Simulation summary

We ran r²SCAN+rVV10 on CsPH in P1 and found that its mean electron mass is 0.56 electron masses.
When Pd4Pt4Sn in I4/mmm is calculated with DFT-r2SCAN, the elastic constant (C11) is 300 GPa, the elastic constant (C12) is 150 GPa, the elastic constant (C13) is 195 GPa, the elastic constant (C33) is 259 GPa, the elastic constant (C44) is 77.8 GPa and the elastic constant (C66) is 35.0 GPa.
We ran r²SCAN+U on Ag6F8Ni in R-3 and found that its other spins edge below the valence band top is 0.07 eV and its other spins edge above the conduction band bottom is 0.02 eV.
We ran DFT-r2SCAN on Na2(SH)Br in P21/m and found that its hole mass (along b) is 0.74 m_e and its hole mass (along a) is 4.5 m_e.
When AlAuY4Zn2 in R-3m is calculated with DFT-r2SCAN, the bulk modulus is 72 GPa.
We ran DFT-r2SCAN on AsO4Tb in I41/amd and found that its quadrupole coupling size (O) is 7.86 MHz and its highest NQR line (O) is 2.36 MHz.
When EuMn2Sb2 in P-3m1 is calculated with r²SCAN+rVV10, the electrons per atom (filled shells, Eu 5d) is 1.6, the electrons per atom (filled shells, Eu 4f) is 6.9, the band centre from the Fermi level (filled shells, Eu 4f) is -0.34 eV, the electrons per atom (filled shells, Mn 3d) is 5.4, the band centre from the Fermi level (filled shells, Mn 3d) is -3.95 eV and the electrons per atom (filled shells, Sb 5s) is 1.6.
When CuIr2Rh in P4mm is calculated with DFT-r2SCAN, the states at the Fermi level is 0.69 per eV per atom.
We ran r²SCAN with spin–orbit coupling on ordered Rb0.5K0.5MgP in P4mm and found that its valence spin splitting is 0.00 meV and its conduction spin splitting is 0.00 meV.
We ran DFT-r2SCAN on Ir2La in Fd-3m and found that its bulk modulus is 187 GPa.
We ran r²SCAN with spin–orbit coupling on Mn2RuTi3 in P4/mmm and found that its spin magnetisation is 0.23 T.
When ordered Ge0.5Si0.5 in C2/m is calculated with DFT-r2SCAN, the volume is 21.9 Å³ per atom.
When Ti3Mo2Ga in Cmmm is calculated with DFT-r2SCAN, the mean Bader charge (Ti) is 1.13 e, the mean Bader charge (Mo) is -1.13 e and the mean Bader charge (Ga) is -1.12 e.
We ran DFT-r2SCAN on ordered Ba0.5Ca0.5PtSn in P-3m1 and found that its bulk modulus is 65 GPa.
When Hf6Sn2As in P-62m is calculated with DFT-r2SCAN, the resistivity times mean free path along worst axis is 85.3 ×10⁻¹⁶ Ω m².
We ran r²SCAN shifted to the HSE06 gap on CaIrO6Ti in P-31c and found that its refractive index at 589 nm (across c) is 3.27 and its refractive index at 589 nm (along c) is 2.61.